Computed values

## cubic purple gold (#225), boron interstitial, B takes a site of Au and pushes that atom out, under 1 bar each of B2H6 and H2, if no compound forms
r2SCAN+rVV10 on rescaled r2SCAN geometries results
remark: not checked against measurements; the lowest interstitial has a host atom off its site, which may take a high barrier to reach
log10 of the solubility in B atoms per host atom (100 °C): -27.9
log10 of the solubility in B atoms per host atom (400 °C): -12.8
log10 of the solubility in B atoms per host atom (800 °C): -5.6

## polar orthorhombic hafnium dioxide (#29), fluorine at the oxygen position adjacent to yttrium at the hafnium position, charge +1, spin 1/2, on the O site with 3 Hf at a mean 2.10 Å, about C1 symmetry, nucleus: Y with 6 O at 2.19 to 2.36 Å and 1 F at 2.20 Å, part of the defect, 2.36 Å from the atom with the most spin
r2SCAN on HSE06 geometries results
remark: the electron may be partly the host's own
net spin on the atom (in its Voronoi cell): -0.003 electrons

## α-Ga<sub>2</sub>O<sub>3</sub> (R-3c) with Zr at 6.25% of the Ga positions and a dopant density of 2.6 × 10²¹ /cm³, periodic array of neutral dopants, at the undoped r2SCAN lattice, no spin-orbit coupling
HSE06 on r2SCAN geometries results
remark: this method missed its lab check; the Fermi level is uncertain
Fermi level above the valence band edge: 6.413 eV

## loss of one Cl atom from adsorbed Al(CH<sub>3</sub>)<sub>2</sub>ClF to the Al/Ru-terminated RuAl(110) surface, leaving Al(CH<sub>3</sub>)<sub>2</sub>F* and Cl*
r2SCAN+rVV10//rev-vdW-DF2 results
remark: this method puts whole depositions too far uphill; an adsorbate has partly split; the slab's lower magnetic state isn't used
reaction energy (each species adsorbed separately): -0.44 eV

## hafnium zirconate (#7), titanium at the hafnium position adjacent to the hydrogen interstitial, polar orthorhombic phase, Hf and Zr in alternate (001) planes, charge -2, spin 1/2, about C1 symmetry, nucleus: Hf with 1 H at 1.98 Å and 7 O at 2.06 to 2.49 Å, 3.61 Å from the atom with the most spin
DD-PBE0 on HSE06 geometries results
remark: hardly checked against measurements for such a metal; the isotropic part lacks core polarization
isotropic ¹⁷⁷Hf hyperfine coupling a: 0.40 MHz
axial ¹⁷⁷Hf hyperfine coupling b (A∥ = a + 2b): 0.09 MHz

## a W vacancy near the interface of amorphous Al2O3 on monolayer WSe2, 3.2 Å into the monolayer WSe2 from interface 2, at a site bonded to 6 Se
HSE06+D3(BJ) results
remark: one site in one model; the carrier is trapped on other atoms nearby; this method missed its lab check
isotropic W-183 hyperfine coupling of the atom with the most spin (charge state -4): -19.3 MHz

## Ti on Si's site with added H near the interface of nitrided SiO2 on the polar faces of 4H-SiC, 3.1 Å into the 4H-SiC from interface 1, the Si face, (0001), of 4H-SiC against nitrided SiO2
DFT (r2SCAN) results
remark: one site in one model; its depth differs with its charge; not checked against measurements
binding energy (positive if bound) relative to a free H atom (charge 0 before and after): 1.93 eV
binding energy (positive if bound) relative to a free H atom (charge -1 before and after): 3.52 eV
binding energy (positive if bound) relative to a free H atom (Fermi level at the VBM of 4H-SiC): 3.00 eV
binding energy (positive if bound) relative to a free H atom (Fermi level at mid-gap of 4H-SiC): 2.31 eV
binding energy (positive if bound) relative to a free H atom (Fermi level at the CBM of 4H-SiC): 3.52 eV

## α-cristobalite SiO2(101) with 4.9 single silanols per nm², band of the O-H stretch of weakly hydrogen-bonded OH bonded to Si (the higher in wavenumber of 2 such; one mode per cell) at the reacting site after the step O-H* + RuCpEt(CO)2 → O-Ru(C5H5)(CO)2* + C2H6, 1.6 nm² cell
rev-vdW-DF2 results
remark: not checked against measurements; the product may have lower forms
infrared intensity (per cell, field normal to the surface): 52 km/mol

## the aqueous cleavage of the Si-O bond of SiF3-OZr(OH)3 (a cluster model of a silicate of Zr) by water (helped by H3PO4), 3 further explicit waters, etchant at 1 mol/L, associative path
ωB97M-V/C-PCM//B3LYP-D4 results
remark: this method missed its lab check; includes the metal's uptake of water; the metal may hold too few waters; forms with a further bridge, which can be much lower, were left out
Gibbs energy of the reactant complex relative to the separated reactants (25 °C): -55.8 kJ/mol
Gibbs energy of the first transition state relative to the separated reactants (Si-O forms and 2 H transfers, 25 °C): -22.4 kJ/mol
Gibbs energy of the first intermediate relative to the separated reactants (adduct, 25 °C): -49.6 kJ/mol
Gibbs energy of the second transition state relative to the separated reactants (H transfer, 25 °C): -30.7 kJ/mol
Gibbs energy of the second intermediate relative to the separated reactants (adduct, 25 °C): -40.8 kJ/mol
Gibbs energy of the third transition state relative to the separated reactants (Si-O breaks, 25 °C): -19.0 kJ/mol

## aqueous-phase deprotonation step [Pd(C<sub>3</sub>H<sub>2</sub>O<sub>4</sub>)(H<sub>2</sub>O)<sub>2</sub>] → [Pd(C<sub>3</sub>H<sub>2</sub>O<sub>4</sub>)(OH)(H<sub>2</sub>O)]⁻ + H⁺, ligand, in any protonation state: malonate
r2SCAN-D4/SMD//B3LYP-D4 with 12 explicit outer waters results
remark: the same calculation in ωB97M-V/SMD missed its lab check; the method's mean absolute error on like measurements is 2.6 log units
pKa at 25 °C: 3.7

## bixbyite In2O3 (Ia-3), Hf on In's site next to N on O's site, in its lowest form at each charge
hybrid DFT (HSE06) results
remark: the pair may not be bound; not checked against measurements
transition level above valence band (+1/0): 1.46 eV
pressure coefficient of the transition level's height above the valence band (+1/0): -6 meV/GPa
pressure coefficient of the transition level's depth below the conduction band (+1/0): 43 meV/GPa

## orthorhombic titanium monosilicide (#62), random distribution of Ti on the Si sublattice, 12.0 per 100 lattice sites, or 24% of the Si sites, begun with parallel moments
DFT (PBEsol) results
remark: the lattice partly rebuilt itself on relaxing; a cell changed shape, which a film might not allow; relaxed without spin
root-mean-square displacement of the atoms from their lattice sites: 0.29 Å
largest principal strain against the perfect crystal at equal volume (in any cell, uncertain by up to 2 points): 8.6 %

## 4H-carborundum, nitrogen interstitial adjacent to the nitrogen interstitial, 4H polytype, charge -2, on the C site with 4 Si at 1.88 to 1.90 Å, atom: N with 1 C at 1.44 Å and 2 Si at 1.67 to 1.75 Å, part of the defect
PBEsol ΔSCF on r2SCAN geometries results
remark: such values missed their lab check
core-level N 1s binding-energy shift (relative to N on C's site at charge +1): -3.22 eV

## non-crystalline In-Ga oxide of metal composition In:Ga = 1:5, O atom (bonded to 3 Ga; 2.97 Å from the defect) at interstitial H (charge +1; as a hydroxyl; nearest metals Ga at 2.3 Å, Ga at 2.5 Å, Ga at 2.6 Å, Ga at 2.7 Å and Ga at 2.9 Å)
DFT (r2SCAN) results
remark: such values missed their lab check; a learned potential made the glass
quadrupole coupling C_Q of ¹⁷O: 6.00 MHz
field-gradient asymmetry η: 0.12

## cubic indium(III) phosphide (#216), nitrogen at the phosphorus position adjacent to silicon at the indium position, charge +1, atom: P with 1 Si at 2.34 Å and 3 In at 2.61 to 2.66 Å, 2.3 Å from the defect
HSE06 ΔSCF on r2SCAN geometries results
remark: such values missed their lab check, which had only other elements; one k-point can split like atoms by about 0.3 eV
core-level P 2p binding-energy shift (relative to the perfect crystal): 0.58 eV

## orthorhombic iridium monosilicide (#62), free-standing (101) slab, 0.83 nm thick,, 12 atomic layers, both faces Ir-terminated and cut 0.21 Å above the next Si layer
DFT (r2SCAN) results
remark: not checked against measurements; magnetic here, unlike the bulk, perhaps spuriously
excess energy over the bulk crystal (0 K): 0.511 eV/atom
excess energy per nominal surface area (0 K): 2.40 J/m²

## the reaction SiI3* → SiI2* + I* on Si/Ti-terminated Ti5Si3(0001)
optB88-vdW//rev-vdW-DF2 results
remark: the same calculation in rev-vdW-DF2 missed its lab check; the program warned about an electronic state; the barrier may be far too high, as the path may not begin at the reactant's lowest pose; no saddle, as the path falls straight to the products; further bonds break past the saddle
energy of the proposed path's top above the adsorbed reactant: 0.32 eV

## amorphous 10:1:1 indium-gallium-zinc oxide, 105 O atoms, defect-free, quenched sample 7
DFT (r2SCAN) results
remark: not checked against measurements; a learned potential made the glass
standard deviation over atoms of the initial-state O 1s shift: 0.36 eV
lowest initial-state O 1s binding-energy shift (relative to their mean): -0.91 eV
highest initial-state O 1s binding-energy shift (relative to their mean): 0.99 eV

## bare β-Si3N4(0001), N atom (bonded to N and O) of intact adsorbed N2O, coverage 0.67 per nm²
r2SCAN ΔSCF on r2SCAN+rVV10 geometries results
remark: not checked against measurements; the surface is metastable, as it has a lower form
initial-state part of the N 1s shift (relative to N bonded to N and O in gaseous N2O): -2.07 eV

## rhombohedral perovskite lanthanum aluminum oxide, magnesium at the aluminum position adjacent to strontium at the lanthanum position, in its lowest form at each charge
DFT (r2SCAN) results
remark: rough, as the host's stress is far from linear; not checked against measurements
relaxation volume (charge 0): 11.8 Å³
slope of the formation energy with tensile biaxial strain in the (001) plane (charge 0): -284 meV/%
slope of the formation energy with tensile strain under uniaxial stress along [100] (charge 0, minimum over orientations): -91 meV/%
slope of the formation energy with tensile strain under uniaxial stress along [100] (charge 0, maximum over orientations): -31 meV/%

## (Sr, Ti) co-doped layered hexagonal AlN with 25% Sr and 25% Ti on the cation sites, layers held flat, stress-free, one quasi-random Al24Sr12Ti12N48 cell
DFT (r2SCAN) results
remark: not checked against measurements
lattice constant a: 3.575 Å
lattice constant c: 4.584 Å

## amorphous 2:1:3 indium-gallium-zinc oxide, O atom (bonded to 2 In and 1 Zn; 3.58 Å from the defect) at an O vacancy (charge 0; the missing O was bonded to 2 In, 1 Ga and 1 Zn; nearest metals In at 1.7 Å, Zn at 1.9 Å, Ga at 2.1 Å, In at 2.7 Å and Zn at 3.7 Å)
HSE06 on r2SCAN geometries results
remark: such values missed their lab check; a learned potential made the glass
quadrupole coupling C_Q of ¹⁷O: 5.14 MHz

## CH<sub>3</sub>CH<sub>2</sub>CH<sub>3</sub> on the (101) face of Al/Cu-terminated θ-CuAl<sub>2</sub>
rev-vdW-DF2 results
remark: this method missed its lab check on binding energies
harmonic free energy of adsorption at 10 Pa (200 °C): 0.78 eV
harmonic free energy of adsorption at 10 Pa (300 °C): 0.99 eV
harmonic free energy of adsorption at 10 Pa (400 °C): 1.19 eV

## non-crystalline Ga-Zn oxide of metal composition Ga:Zn = 2:1, Ga atom (bonded to 4 O at 1.79 to 1.92 Å) (the higher in coupling of 2 such), defect-free, quenched sample 7
HSE06 on r2SCAN geometries results
remark: such values missed their lab check; a learned potential made the glass; the sign means little, as η is near 1
quadrupole coupling C_Q of ⁷¹Ga: -21.0 MHz

## Ni(dmap)2 adsorbed on Ni/Si-terminated NiSi(111) precovered with 3.9 CH3 per nm², 1.54 nm² cell, dmap: 1-dimethylamino-2-propoxide
rev-vdW-DF2 results
remark: a bond is so stretched that an adsorbate may be little more than its pieces
shortest bond from adsorbate Ni to surface Si: 2.15 Å
shortest bond from adsorbate Ni to surface Ni: 2.65 Å
shortest bond from adsorbate O to surface Si: 1.69 Å
longest C-C bond length within the adsorbate: 1.54 Å
longest C-O bond length within the adsorbate: 1.46 Å
longest C-N bond length within the adsorbate: 1.50 Å

## gas-phase silylation Ni(tmeda)Cl2 + SiH2Cl2 → Ni(SiHCl2)(tmeda)Cl + HCl, tmeda: tetramethylethylenediamine
ωB97X-D3(BJ) results
Ni-Cl distance (reacting bond in the first reactant): 2.21 Å
Ni-Cl Mayer bond order (reacting bond in the first reactant): 0.83
Hirshfeld charge on the Ni in the first reactant: 0.28 e
H-Si distance (reacting bond in the second reactant): 1.47 Å
H-Si Mayer bond order (reacting bond in the second reactant): 0.94

## non-crystalline Ga-Zn oxide of metal composition Ga:Zn = 1:2, Zn atom (bonded to 4 O; 3.50 Å from the defect) at interstitial H (charge -1; as H on metal; nearest metals Zn at 1.7 Å, Zn at 1.7 Å, Zn at 2.6 Å, Ga at 2.7 Å and Zn at 2.7 Å)
DFT (r2SCAN) results
remark: not checked against measurements; a learned potential made the glass; usually not the lowest form at this charge; without the cell's charged background, about 0.2 eV higher per unit of positive charge; with the core hole its sign may differ
initial-state Zn 1s binding-energy shift (relative to its element's mean in the defect-free film): -0.17 eV
initial-state Zn 1s binding-energy shift (relative to the same atom without the defect): -0.10 eV

## non-polar orthorhombic (Pbcn) HfO2 with Ba on 6.25% of the cation sites and Mo on 6.25% of the cation sites, stress-free, one quasi-random Hf28Ba2Mo2O64 cell
r2SCAN+rVV10 results
mean Bader charge of Ba: 1.56 e
mean Bader charge of Hf: 2.73 e
mean Bader charge of Mo: 2.87 e
mean Bader charge of O: -1.33 e

## wurtzite aluminium nitride (#186), germanium at the aluminum position adjacent to zinc at the aluminum position, charge +1, spin 1/2, about C1 symmetry, nucleus: N with 3 Al at 1.85 to 1.89 Å and 1 Zn at 1.95 Å, 3.29 Å from the atom with the most spin
hybrid DFT (HSE06) results
principal ¹⁴N hyperfine value (smallest in size): -1.09 MHz
principal ¹⁴N hyperfine value (middle in size): -1.14 MHz
principal ¹⁴N hyperfine value (largest in size): 9.66 MHz
core-polarization part of the isotropic ¹⁴N hyperfine coupling: -3.50 MHz

## amorphous 3:2:1 indium-gallium-zinc oxide, O atom (bonded to 2 In and 2 Ga; 3.41 Å from the defect) at an O vacancy holding one H (charge -1; as H on metal; the missing O was bonded to 1 In, 1 Ga and 1 Zn; nearest metals In at 1.9 Å, Ga at 2.0 Å, Zn at 2.4 Å, In at 2.5 Å and Ga at 3.0 Å)
DFT (r2SCAN) results
remark: such values missed their lab check; a learned potential made the glass; it may ionize in a larger cell; metals trap two of the electrons, and in HSE06 such forms are almost never as stable as charge +1; includes a lasting rearrangement of the glass
quadrupole coupling C_Q of ¹⁷O: -3.51 MHz
field-gradient asymmetry η: 0.66

## non-crystalline In-Zn oxide of metal composition In:Zn = 5:1, O atom (bonded to 3 In and 1 Zn at 2.04 to 2.28 Å), defect-free, quenched sample 6
DFT (r2SCAN) results
remark: such values missed their lab check; a learned potential made the glass
quadrupole coupling C_Q of ¹⁷O: -3.08 MHz
field-gradient asymmetry η: 0.85

## single C adatom on the Ir(110) surface
r2SCAN+rVV10 results
remark: this method missed its lab check on barriers; the program warned about an electronic state; the slab's magnetism may be an artefact
hopping diffusion barrier in the easiest direction: 0.894 eV